Relaxed structures from a DFT study of the asymmetric 33.6° grain boundary (-2 -13 5)/(-3 -3 2) (Σ33) in fcc Cu

They can include metastable forms and reference structures, such as a clean host or a free molecule. Learned potentials proposed many of the starting structures, and made any amorphous part.

A form of the boundary (Cu244), relaxed in r2SCAN:
244
Lattice="7.5851 0 -0.0004 0 11.8591 -0.0119 -2.8039 -0.1739 31.6166" pbc="T T T"
Cu 5.266 4.336 0.103
Cu 0.626 1.081 0.193
Cu 3.587 9.683 0.288
Cu 6.533 6.472 0.451
Cu 1.894 3.257 0.604
Cu 4.851 0 0.68
Cu 0.21 8.606 0.803
Cu 3.164 5.409 0.982
Cu 6.104 2.176 1.093
Cu 1.47 10.761 1.192
Cu 4.433 7.529 1.312
Cu 7.367 4.34 1.501
Cu 2.731 1.083 1.577
Cu 5.697 9.681 1.684
Cu 1.053 6.467 1.843
Cu 4.006 3.262 2.002
Cu 6.945 0.001 2.097
Cu 2.326 8.586 2.173
Cu 5.271 5.426 2.41
Cu 0.603 2.168 2.458
Cu 3.592 10.768 2.55
Cu 6.546 7.543 2.769
Cu 4.842 1.065 2.946
Cu 1.901 4.366 2.886
Cu 0.21 9.681 3.104
Cu 3.175 6.466 3.319
Cu 1.451 0.012 3.443
Cu 6.102 3.27 3.402
Cu 4.441 8.56 3.583
Cu 2.696 2.181 3.824
Cu -0.206 5.414 3.835
Cu 5.684 10.761 3.952
Cu 1.091 7.5 4.123
Cu 3.996 4.34 4.308
Cu 6.936 1.139 4.442
Cu 2.336 9.699 4.368
Cu 0.662 3.257 4.686
Cu 5.324 6.488 4.787
Cu 3.505 11.81 4.847
Cu 4.709 2.143 5.118
Cu 6.562 8.686 5.084
Cu 1.868 5.329 5.327
Cu 0.249 10.867 5.371
Cu 1.53 1.116 5.712
Cu 3.221 7.394 5.71
Cu 4.337 9.598 5.743
Cu 6.209 4.286 5.782
Cu 5.55 -0.006 6.143
Cu -0.151 6.579 6.146
Cu 1.209 8.74 6.182
Cu 2.753 3.171 6.337
Cu 4.088 5.188 6.58
Cu 0.364 2.995 6.999
Cu 3.471 0.945 7.197
Cu 5.617 2.274 7.208
Cu 5.498 8.065 7.283
Cu -0.081 0.646 7.375
Cu 1.81 10.816 7.444
Cu 6.778 10.187 7.488
Cu 1.821 6.254 7.752
Cu 4.321 10.584 7.815
Cu 3.002 8.536 7.929
Cu 0.403 8.261 8.241
Cu 6.744 6.256 8.429
Cu 4.213 6.433 8.523
Cu 3.021 4.207 8.657
Cu 5.529 4.218 8.653
Cu 1.784 2.014 8.867
Cu 0.557 4.331 8.874
Cu -0.684 2.146 9.231
Cu 4.29 2.091 9.205
Cu 5.644 -0.037 9.395
Cu 0.534 11.713 9.532
Cu 3.047 11.773 9.507
Cu 1.757 9.601 9.848
Cu -0.794 9.596 9.911
Cu 4.293 9.561 9.934
Cu 2.972 7.472 10.287
Cu 5.56 7.46 10.277
Cu 0.483 7.377 10.392
Cu -0.783 5.267 10.709
Cu 1.808 5.314 10.663
Cu 4.296 5.276 10.664
Cu 3.009 3.136 10.999
Cu 0.539 3.145 11.075
Cu 5.559 3.139 11.062
Cu -0.754 0.971 11.422
Cu 1.769 0.989 11.373
Cu 4.305 0.969 11.412
Cu 0.502 10.674 11.802
Cu 3.017 10.683 11.791
Cu 5.551 10.693 11.778
Cu -0.777 8.531 12.207
Cu 1.755 8.533 12.198
Cu 4.287 8.524 12.192
Cu 0.503 6.349 12.613
Cu 3.029 6.375 12.571
Cu 5.555 6.37 12.578
Cu 4.288 4.208 12.941
Cu -0.764 4.199 12.971
Cu 1.774 4.21 12.955
Cu 0.503 2.046 13.328
Cu 3.025 2.05 13.302
Cu 5.557 2.045 13.328
Cu -0.769 11.751 13.706
Cu 1.76 11.759 13.697
Cu 4.287 11.758 13.702
Cu 0.495 9.607 14.104
Cu 3.022 9.607 14.093
Cu 5.549 9.61 14.089
Cu -0.767 7.449 14.487
Cu 1.761 7.451 14.486
Cu 4.286 7.452 14.474
Cu 0.497 5.281 14.871
Cu 3.024 5.289 14.854
Cu 5.552 5.287 14.853
Cu -0.769 3.122 15.242
Cu 1.761 3.124 15.229
Cu 4.285 3.125 15.221
Cu 0.495 0.969 15.616
Cu 3.02 0.972 15.61
Cu 5.552 0.972 15.612
Cu -0.772 10.682 16.004
Cu 1.759 10.681 16.006
Cu 4.285 10.685 16
Cu 0.494 8.529 16.395
Cu 3.018 8.53 16.387
Cu 5.548 8.532 16.375
Cu 4.282 6.373 16.745
Cu -0.772 6.367 16.763
Cu 1.755 6.365 16.763
Cu 0.493 4.201 17.142
Cu 3.018 4.202 17.13
Cu 5.547 4.205 17.129
Cu -0.769 2.044 17.527
Cu 1.757 2.046 17.523
Cu 4.285 2.046 17.512
Cu 5.548 -0.098 17.911
Cu 0.493 11.755 17.902
Cu 3.019 11.754 17.908
Cu -0.778 9.608 18.289
Cu 1.754 9.604 18.314
Cu 4.276 9.608 18.288
Cu 5.544 7.454 18.645
Cu 0.492 7.445 18.675
Cu 3.005 7.444 18.662
Cu -0.776 5.283 19.038
Cu 1.751 5.279 19.045
Cu 4.277 5.304 19.003
Cu 0.492 3.13 19.424
Cu 3.024 3.12 19.418
Cu 5.556 3.122 19.41
Cu -0.771 0.96 19.838
Cu 1.762 0.97 19.826
Cu 4.277 0.979 19.814
Cu 0.474 10.685 20.204
Cu 3.011 10.664 20.243
Cu 5.534 10.682 20.194
Cu 4.24 8.509 20.541
Cu -0.779 8.514 20.554
Cu 1.771 8.517 20.617
Cu 5.563 6.387 20.907
Cu 2.972 6.339 20.953
Cu 0.484 6.377 20.953
Cu 4.297 4.277 21.224
Cu -0.781 4.193 21.339
Cu 1.807 4.181 21.329
Cu 0.487 2.092 21.682
Cu 5.573 2.057 21.705
Cu 3.023 2.052 21.768
Cu 1.733 -0.12 22.109
Cu 4.246 -0.059 22.084
Cu -0.864 11.69 22.222
Cu 5.464 9.507 22.385
Cu 0.49 9.563 22.411
Cu 4.223 7.322 22.742
Cu 2.995 9.64 22.749
Cu -0.749 7.435 22.964
Cu 1.758 7.447 22.96
Cu 0.566 5.22 23.093
Cu -1.965 5.397 23.187
Cu 4.377 3.393 23.375
Cu 1.778 3.118 23.687
Cu 0.459 1.069 23.801
Cu 2.959 5.399 23.864
Cu -1.999 1.466 24.128
Cu 2.969 0.838 24.172
Cu 4.861 11.007 24.241
Cu -0.719 3.589 24.333
Cu -0.838 9.38 24.408
Cu 1.309 10.709 24.419
Cu 4.416 8.658 24.617
Cu 0.691 6.466 25.036
Cu 2.026 8.482 25.279
Cu 3.571 2.913 25.434
Cu 4.931 5.075 25.47
Cu -0.77 11.66 25.473
Cu -1.43 7.368 25.834
Cu 0.443 2.056 25.874
Cu 1.559 4.259 25.906
Cu 3.25 10.538 25.904
Cu 4.531 0.786 26.245
Cu 2.912 6.324 26.289
Cu -1.782 2.967 26.532
Cu 0.071 9.511 26.499
Cu -0.545 5.166 26.829
Cu 1.274 11.703 26.757
Cu 4.118 8.396 26.93
Cu 2.443 1.955 27.248
Cu -2.156 10.514 27.175
Cu 0.783 7.313 27.309
Cu 3.689 4.153 27.493
Cu -0.904 0.893 27.664
Cu 4.985 6.239 27.781
Cu 2.084 9.472 27.792
Cu 0.338 3.093 28.033
Cu -1.322 8.384 28.215
Cu 3.329 11.641 28.173
Cu 1.604 5.188 28.297
Cu 4.569 1.972 28.513
Cu 2.879 7.288 28.731
Cu -0.062 10.588 28.671
Cu -1.767 4.11 28.847
Cu 1.187 0.885 29.066
Cu -0.491 6.227 29.206
Cu 4.177 9.485 29.158
Cu 2.453 3.068 29.444
Cu -2.165 11.653 29.519
Cu 0.773 8.392 29.614
Cu 3.726 5.186 29.774
Cu -0.918 1.972 29.932
Cu 2.049 10.57 30.039
Cu -2.587 7.313 30.116
Cu 0.347 4.124 30.304
Cu 3.31 0.892 30.424
Cu -1.324 9.478 30.523
Cu 1.615 6.244 30.635
Cu 4.569 3.047 30.813
Cu -0.072 11.653 30.936
Cu 2.886 8.396 31.012
Cu -1.754 5.181 31.165
Cu 1.193 1.971 31.328
Cu 4.154 10.573 31.423
Cu -0.487 7.318 31.513

A form of the boundary (Cu247), relaxed in r2SCAN:
247
Lattice="7.5851 0 0.0028 0 11.8591 0.0002 -1.5275 -5.5589 31.9825" pbc="T T T"
Cu 5.27 4.317 0.054
Cu 0.632 1.078 0.194
Cu 3.581 9.703 0.316
Cu 6.531 6.477 0.451
Cu 1.891 3.229 0.567
Cu 4.852 -0.002 0.686
Cu 0.207 8.63 0.848
Cu 3.161 5.398 0.954
Cu 6.118 2.155 1.055
Cu 1.468 10.776 1.221
Cu 4.429 7.562 1.346
Cu 7.369 4.318 1.449
Cu 2.734 1.067 1.587
Cu 5.694 9.697 1.717
Cu 4.003 3.237 1.941
Cu 1.044 6.485 1.86
Cu 6.958 -0.013 2.089
Cu 2.314 8.627 2.232
Cu 5.274 5.411 2.354
Cu 0.624 2.155 2.484
Cu 3.587 10.754 2.575
Cu 1.872 4.32 2.824
Cu 6.532 7.575 2.776
Cu 4.859 1.072 2.944
Cu 3.167 6.514 3.242
Cu 0.219 9.703 3.166
Cu 6.109 3.22 3.322
Cu 1.47 -0.017 3.512
Cu 4.434 8.62 3.693
Cu 2.722 2.175 3.827
Cu 7.368 5.417 3.757
Cu 5.7 10.72 3.987
Cu 3.969 4.336 4.186
Cu 1.06 7.565 4.199
Cu 6.946 1.058 4.352
Cu 2.349 9.659 4.513
Cu 5.259 6.49 4.668
Cu 3.6 0.005 4.763
Cu 0.62 3.298 4.816
Cu 1.931 5.411 5.049
Cu 4.778 2.11 5.239
Cu 6.583 8.634 5.152
Cu 5.98 4.3 5.493
Cu 0.223 10.84 5.501
Cu 3.13 7.482 5.695
Cu 1.517 1.175 5.757
Cu 5.59 -0.108 6.149
Cu 2.805 3.285 6.085
Cu -0.115 6.436 6.13
Cu 4.484 9.546 6.091
Cu 6.83 2.161 6.532
Cu 1.101 8.728 6.52
Cu 2.467 -0.959 6.566
Cu 4.022 5.331 6.701
Cu 5.356 7.336 6.944
Cu 1.638 5.195 7.369
Cu 4.749 3.119 7.575
Cu 6.892 4.45 7.582
Cu 3.101 1.136 7.804
Cu 1.203 2.848 7.75
Cu 6.784 10.333 7.797
Cu 0.511 0.542 7.9
Cu 3.086 8.424 8.113
Cu 5.612 0.905 8.205
Cu 4.267 -1.144 8.3
Cu 1.68 -1.429 8.628
Cu 0.429 8.43 8.805
Cu 5.478 8.604 8.873
Cu 4.288 6.379 9.023
Cu 6.8 6.394 9.022
Cu 3.054 4.189 9.237
Cu 1.827 6.509 9.255
Cu 0.586 4.326 9.61
Cu 5.562 4.267 9.579
Cu 6.918 2.144 9.79
Cu 1.806 2.027 9.903
Cu 4.318 2.091 9.882
Cu 3.027 -0.083 10.225
Cu 0.473 -0.095 10.292
Cu 5.563 -0.131 10.31
Cu 6.826 9.627 10.643
Cu 4.24 9.64 10.65
Cu 1.753 9.543 10.772
Cu 5.566 7.447 11.024
Cu 3.079 7.484 11.043
Cu 0.485 7.437 11.085
Cu 4.28 5.309 11.371
Cu 6.829 5.313 11.441
Cu 1.812 5.318 11.454
Cu 3.041 3.164 11.749
Cu 0.521 3.146 11.801
Cu 5.577 3.145 11.79
Cu 1.772 0.989 12.178
Cu 4.29 0.998 12.159
Cu 6.822 1.007 12.158
Cu 0.494 -1.159 12.578
Cu 3.027 -1.154 12.568
Cu 5.559 -1.165 12.564
Cu 4.304 8.546 12.938
Cu 6.826 8.54 12.948
Cu 1.774 8.519 12.989
Cu 0.509 6.372 13.348
Cu 3.049 6.383 13.333
Cu 5.56 6.384 13.314
Cu 1.777 4.221 13.71
Cu 4.299 4.228 13.68
Cu 6.832 4.22 13.706
Cu 0.505 2.067 14.086
Cu 3.036 2.076 14.069
Cu 5.56 2.076 14.076
Cu 1.767 -0.08 14.474
Cu 4.296 -0.075 14.456
Cu 6.825 -0.078 14.463
Cu 5.563 -2.237 14.847
Cu 0.504 -2.24 14.858
Cu 3.037 -2.238 14.851
Cu 1.774 7.452 15.248
Cu 4.301 7.465 15.228
Cu 6.827 7.459 15.23
Cu 0.508 5.298 15.623
Cu 3.038 5.301 15.613
Cu 5.565 5.304 15.599
Cu 1.773 3.145 15.997
Cu -0.758 3.15 15.992
Cu 4.296 3.156 15.986
Cu 0.505 0.997 16.385
Cu 3.031 1 16.37
Cu 5.562 1.002 16.36
Cu 4.296 -1.151 16.736
Cu -0.758 -1.158 16.753
Cu 1.768 -1.164 16.755
Cu 0.506 8.538 17.136
Cu 3.032 8.538 17.133
Cu 5.565 8.541 17.125
Cu -0.755 6.379 17.52
Cu 1.774 6.376 17.527
Cu 4.303 6.381 17.509
Cu 0.51 4.225 17.908
Cu 3.034 4.225 17.914
Cu 5.564 4.234 17.897
Cu -0.763 2.081 18.277
Cu 1.77 2.073 18.304
Cu 4.292 2.08 18.273
Cu 5.56 -0.071 18.635
Cu 0.51 -0.083 18.669
Cu 3.02 -0.082 18.65
Cu -0.756 -2.239 19.035
Cu 1.765 -2.246 19.045
Cu 4.296 -2.218 18.994
Cu 0.511 7.466 19.419
Cu 3.042 7.455 19.415
Cu 5.575 7.46 19.405
Cu -0.752 5.293 19.825
Cu 1.779 5.302 19.824
Cu 4.297 5.311 19.806
Cu 3.029 3.137 20.234
Cu 0.493 3.156 20.194
Cu 5.548 3.154 20.182
Cu -0.76 0.988 20.543
Cu 4.258 0.983 20.53
Cu 1.79 0.991 20.612
Cu 2.991 -1.183 20.941
Cu 5.584 -1.136 20.898
Cu 0.504 -1.147 20.959
Cu 4.317 -3.242 21.212
Cu -0.756 -3.327 21.34
Cu 1.829 -3.339 21.333
Cu 0.507 6.431 21.674
Cu 5.596 6.395 21.691
Cu 3.042 6.384 21.758
Cu 1.751 4.209 22.101
Cu 4.263 4.274 22.08
Cu -0.848 4.157 22.193
Cu 0.507 2.034 22.404
Cu 5.483 1.974 22.373
Cu 4.243 -0.208 22.728
Cu 3.016 2.112 22.746
Cu -0.73 -0.093 22.961
Cu 1.781 -0.078 22.96
Cu 0.591 -2.304 23.11
Cu 5.64 -2.129 23.178
Cu 4.389 7.729 23.355
Cu 1.803 7.445 23.683
Cu 0.458 5.396 23.778
Cu 2.983 -2.123 23.87
Cu 5.558 5.759 24.083
Cu -0.714 -4.032 24.186
Cu 4.866 3.453 24.233
Cu 2.968 5.165 24.179
Cu -0.822 1.851 24.401
Cu 1.32 3.182 24.408
Cu 4.431 1.106 24.614
Cu 0.713 -1.036 25.039
Cu 2.047 0.97 25.282
Cu 3.602 7.26 25.417
Cu 4.968 -2.427 25.463
Cu -0.76 4.14 25.452
Cu 0.48 6.409 25.835
Cu 1.586 -3.245 25.892
Cu 6.185 -0.135 25.853
Cu 3.265 3.016 25.898
Cu 4.552 5.126 26.226
Cu 2.94 -1.182 26.288
Cu 5.847 -4.539 26.482
Cu 0.09 2.001 26.49
Cu 1.292 4.191 26.745
Cu -0.514 -2.333 26.832
Cu 4.138 0.89 26.934
Cu 5.45 3.003 27.167
Cu 2.469 6.295 27.22
Cu 0.811 -0.189 27.315
Cu 3.72 -3.358 27.47
Cu -0.876 5.243 27.631
Cu 5.01 -1.265 27.784
Cu 2.1 1.964 27.797
Cu 0.37 -4.419 27.996
Cu -1.298 0.884 28.226
Cu 3.348 4.125 28.156
Cu 1.636 -2.319 28.29
Cu 4.599 6.318 28.471
Cu 2.903 -0.214 28.742
Cu -0.04 3.081 28.661
Cu 5.851 -3.402 28.817
Cu 1.211 5.229 29.039
Cu -0.462 -1.275 29.207
Cu 4.197 1.98 29.159
Cu 2.482 -4.453 29.408
Cu 5.445 4.146 29.499
Cu 0.796 0.89 29.629
Cu 3.756 -2.326 29.751
Cu -0.889 6.314 29.894
Cu 2.066 3.064 30.042
Cu 5.025 -0.184 30.123
Cu 0.375 -3.396 30.267
Cu 3.335 5.234 30.396
Cu -1.3 1.983 30.534
Cu 1.64 -1.261 30.637
Cu 4.602 -4.476 30.762
Cu -0.048 4.146 30.928
Cu 2.909 0.903 31.029
Cu 5.862 -2.329 31.135
Cu 1.218 6.303 31.297
Cu 4.178 3.072 31.416
Cu -0.462 -0.176 31.532
Cu 2.488 -3.402 31.667
Cu 5.437 5.223 31.789
Cu 0.799 1.983 31.929
